DFT results

Compound & Case & Theory & Remark & Result \\
\hline
amorphous SiO2 with 4.1 OH per nm², carrying the product of Ru(chd)(CO)3 → Ru(chd)(CO)2* + CO & H2 adsorbed, 1.45 nm² cell, gas at 10 Pa & transition-state theory on HSE06-D3(BJ)//r²SCAN+rVV10 & not checked against measurements; one patch of a glass that a learned potential made; the precursor's own reaction is doubtful; the slab has a lower form & common logarithm of the fraction of sites occupied by the intact molecule at equilibrium at 250 °C, disregarding reactions -7.4 \\
clean ruthenium (0001) surface & H2O adsorbed on a full inhibitor layer of butylamine (bound by BuNH2 → C4H10N* + ½ H2; 2.5 per nm²), 1.57 nm² supercell, gas pressure 10 Pa & transition-state theory on r²SCAN+rVV10 & this method missed its lab check on layers' densities and losses & common logarithm of the fraction of sites occupied by the intact molecule at equilibrium at 250 °C, disregarding reactions -4.8 \\
amorphous HfO$_2$ with 6.7 OH/nm² & H2O adsorbed on a full inhibitor layer of hexanethiol (bound by HexSH + OH* → C6H13S* + H2O; 4.2 per nm²), 1.19 nm² supercell, gas pressure 10 Pa & transition-state theory on rev-vdW-DF2//r²SCAN+rVV10 & r2SCAN+rVV10 missed its lab check on layers' densities and losses; one patch of a glass that a learned potential made & common logarithm of the fraction of sites occupied by the intact molecule at equilibrium at 250 °C, disregarding reactions -6.8 \\
H-passivated Si(110) with a single H bonded to every outermost Si atom & BCl3 adsorbed, 1.25 nm² supercell, gas pressure 10 Pa & transition-state theory on HSE06-D3(BJ)//r²SCAN+rVV10 & not checked against measurements & common logarithm of the fraction of sites occupied by the intact molecule at equilibrium at 250 °C, disregarding reactions -8.6 \\
amorphous Al$_2$O$_3$ with 7.2 OH/nm² & Mo(CO)6 adsorbed on a full inhibitor layer of ethanethiol (bound by EtSH + OH* → C2H5S* + H2O; 4.5 per nm²), 1.11 nm² supercell, gas pressure 10 Pa & transition-state theory on r²SCAN+rVV10 & not checked against measurements; one patch of a glass that a learned potential made; the slab has a lower form; with estimated vibrations & common logarithm of the fraction of sites occupied by the intact molecule at equilibrium at 250 °C, disregarding reactions -8.7 \\
pristine (100) surface of TiN & MoO2Br2 adsorbed on a full inhibitor layer of butanethiol (bound by BuSH → C4H9S* + ½ H2; 5.6 per nm²), less one molecule per cell,, 1.78 nm² supercell, gas pressure 10 Pa & transition-state theory on optB88-vdW//r²SCAN+rVV10 & not checked against measurements; it binds more strongly between the inhibitors; its electronic state is in doubt; rates may be too high at low temperature; the reference layer relaxed to a lower form; with estimated vibrations & common logarithm of the fraction of sites occupied by the intact molecule at equilibrium at 400 °C, disregarding reactions -9.7 \\
clean tungsten (110) surface & ethanethiol adsorbed, 1.13 nm² supercell, gas pressure 10 Pa & transition-state theory on r²SCAN+rVV10 & - & common logarithm of the fraction of sites occupied by the intact molecule at equilibrium at 250 °C, disregarding reactions 0.0 \\
bare Cu(111) & TaCl5 adsorbed on a full inhibitor layer of butanethiol (bound by BuSH → C4H9S* + ½ H2; 6.1 per nm²), less one molecule per cell,, 1.48 nm² cell, gas at 10 Pa & transition-state theory on r²SCAN+rVV10 & not checked against measurements; with estimated vibrations & common logarithm of the fraction of sites occupied by the intact molecule at equilibrium at 400 °C, disregarding reactions -8.1 \\
a-Si$_3$N$_4$ surface bearing 4.3 NH$_2$ groups and 4.3 NH groups per nm² & (1-ethyl-1,4-cyclohexadiene)(ethylbenzene)ruthenium adsorbed on a full inhibitor layer of acetic acid (bound by AcOH + NH2* → C2H3O2* + NH3; 4.3 per nm²), 1.16 nm² supercell, gas pressure 10 Pa & transition-state theory on optB88-vdW//r²SCAN+rVV10 & not checked against measurements; crowded by its periodic images; one patch of a glass that a learned potential made; the slab has a lower form; with estimated vibrations & common logarithm of the fraction of sites occupied by the intact molecule at equilibrium at 250 °C, disregarding reactions -4.0 \\
amorphous TiO$_2$ with 4.1 OH/nm² & HfCl4 adsorbed on a full inhibitor layer of butylphosphonic acid (bound by BuPO3H2 + OH* → PC4H10O3* + H2O; 3.4 per nm²), less one molecule per cell,, 1.46 nm² supercell, gas pressure 10 Pa & transition-state theory on HSE06-D3(BJ)//r²SCAN+rVV10 & not checked against measurements; a better pose may have been missed; one patch of a glass that a learned potential made; the reference layer relaxed to a lower form; with estimated vibrations & common logarithm of the fraction of sites occupied by the intact molecule at equilibrium at 250 °C, disregarding reactions -0.1 \\
clean molybdenum (110) surface & MoCl5 adsorbed on a full inhibitor layer of phenol (bound by phenol → C6H5O* + ½ H2; 2.6 per nm²), less one molecule per cell,, 1.54 nm² supercell, gas pressure 10 Pa & transition-state theory on r²SCAN+rVV10 & not checked against measurements; with estimated vibrations & common logarithm of the fraction of sites occupied by the intact molecule at equilibrium at 400 °C, disregarding reactions 0.0 \\